With r2SCAN, we obtain for Si: the Si(001) surface with 1 F, 1 Si and 1 H added, structure 4b74e0 an energy relative to the initial configuration of -0.92 eV.